Sr5Te2S2Se [C2/m] / DFT-LDA (remark: doubtful: it includes the strain energy of another functional's geometry) / enthalpy of mixing ΔH$_{mix}$ from the C2/m end members Sr$_5$S$_4$Se and Sr$_5$Te$_4$Se 29.97 meV atom⁻¹